Computed values

At the r²SCAN+rVV10 level, the band of the symmetric Si-H stretch of SiH3 bonded to Ge (one mode per cell) at the reacting site after the step SiH4(g) → SiH3* + H* (at the two atoms of one dimer (bare Ge and bare Ge)) on H/Si(001)-(2×1) (fully covered apart from the reacting sites) (lateral cell size 2.4 nm²) (remark: the product may have lower forms) shows a mean length of the stretching bonds of 1.484 Å and a Cartesian force constant between the bond's two atoms (along the bond) of 16.7 eV/Å². According to r²SCAN+rVV10, the band of the antisymmetric Hf-Cl stretch of Cl bonded to Hf (2 modes per cell) at the reacting site after the step Si-H* + HfCl4 → Si-HfCl3* + HCl on Si₀.₅Ge₀.₅(100)-(2×1) with the single dangling bond of every dimer atom passivated by H (lateral cell size 1.2 nm²) (remark: one random arrangement of the alloy; the product may have lower forms) has a mean length of the stretching bonds of 2.304 Å and a Cartesian force constant between the bond's two atoms (along the bond) of 16.0 eV/Å². At the DFT (PBEsol) level, the band of the antisymmetric N-C stretch of CH3 bonded to N (mixed with the skeletal bend at Al bonded to four N; one mode per cell) at the reacting site after the step SiMe3(NMe2) → SiMe3* + NMe2* on bare AlN(10-10) (0.9 nm² cell) (remark: the product may have lower forms) shows a mean length of the stretching bonds of 1.442 Å. According to rev-vdW-DF2, the band of the O-H stretch of hydrogen-bonded OH bonded to Si (the 3rd highest in wavenumber of 3 such; one mode per cell) at the reacting site before the step O-H* + SiMe3Cl → O-SiMe3* + HCl on a-SiO₂ with 4.1 surface OH sites per nm² (lateral cell size 1.5 nm²) (remark: one small patch, and a learned potential made the glass) has a mean length of the stretching bonds of 0.986 Å. According to DFT (PBEsol), the band of the Ru-C stretch of CH bonded to two C and Ru (mixed with the skeletal bend at CH bonded to two C and Ru; the higher in wavenumber of 2 such; one mode per cell) at the reacting site after the step aniline → NHPh* + H* (aniline dissociates at a bond to H) on bare Ru(0001) surface (lateral cell size 1.0 nm²) (remark: the product may have lower forms) has a mean length of the stretching bonds of 2.124 Å. At the DFT (PBEsol) level, the band of the symmetric C-H stretch of CH3 bonded to N (2 modes per cell) at the reacting site after the step O-H* + SiMe2(NMe2)2 → O-SiMe2(NMe2)* + HNMe2 on hydroxylated m-HfO₂(1̄11) (2.3 terminal OH and 2.3 μ-OH per nm²) (lateral cell size 1.3 nm²) (remark: the product may have lower forms) shows a mean length of the stretching bonds of 1.107 Å. At the r²SCAN+rVV10 level, the band of the antisymmetric Si-C stretch of CH3 bonded to Si (mixed with the rock of CH3 bonded to Si; one mode per cell) at the reacting site after the step N-H* + SiMe3Cl → N-SiMe3* + HCl on β-Si₃N₄(0001) covered with NH₂ (6.0 nm⁻²) and NH (6.0 nm⁻²) (lateral cell size 1.5 nm²) (remark: the product may have lower forms) shows a mean length of the stretching bonds of 1.873 Å, a Cartesian force constant between the bond's two atoms (along the bond) of 14.4 eV/Å² and a share of the named motion in the band of 43 %. According to DFT (PBEsol), the band of the P-P stretch of PH2 bonded to P (mixed with the motion of the slab's own bonds; one mode per cell) at the reacting site after the step PH3(g) + H* → PH2* + H2(g) (at a surface P atom; with one H on each dimer) on H-covered In0.5Ga0.5P(001)-2×2 (lateral cell size 1.3 nm²) (remark: the product may have lower forms) has a mean length of the stretching bonds of 2.193 Å. At the rev-vdW-DF2 level, the band of the antisymmetric C-H stretch of CH3 bonded to Si (2 modes per cell) at the reacting site after the step SiH3CH3(g) → SiH2CH3* + H* (at two bonded surface atoms (bare Ge and bare Ge)) on otherwise H-covered Ge(110) (1.4 nm² cell) (remark: the product may have lower forms) shows a mean length of the stretching bonds of 1.102 Å. According to rev-vdW-DF2, the band of the antisymmetric Si-N stretch of NH bonded to two Si (mixed with the Si-O stretch of OH bonded to Si; 2 modes per cell) on amorphous Si2N2O with 1.7 NH2, 3.4 OH and 3.4 NH per nm² (1.2 nm² cell) (remark: one small patch, and a learned potential made the glass) has a mean length of the stretching bonds of 1.725 Å. According to rev-vdW-DF2, the band of the O-H stretch of OH bonded to Hf and In (one mode per cell) at the reacting site after the step O-H* + HfCl4 → O-HfCl3* + HCl on hydroxylated bixbyite In2O3(111), with 3.4 bridging OH per nm² (1.8 nm² cell) (remark: the product may have lower forms) has a mean length of the stretching bonds of 0.976 Å. According to r²SCAN+rVV10, the band of the Si-Si stretch of SiH2 bonded to two Si (mixed with the Si-Si stretch of SiH3 bonded to Si; motion of the slab's own bonds; one mode per cell) at the reacting site after the step Si2H6(g) → Si2H5* + H* (at the two atoms of one dimer (bare Si and bare Si)) on clean Si0.25Ge0.75(001)-2×1 (lateral cell size 2.5 nm²) (remark: the product may have lower forms) has a mean length of the stretching bonds of 2.336 Å, a Cartesian force constant between the bond's two atoms (along the bond) of 8.9 eV/Å² and a share of the named motion in the band of 46 %. According to rev-vdW-DF2, the band of the antisymmetric C-H stretch of CH3 bonded to C (the higher in wavenumber of 2 such; one mode per cell) at the reacting site after the step EtSH → SEt* + H* (EtSH dissociates at a bond to H) on bare Cu(111) surface (lateral cell size 0.9 nm²) (remark: the product may have lower forms) has a mean length of the stretching bonds of 1.102 Å.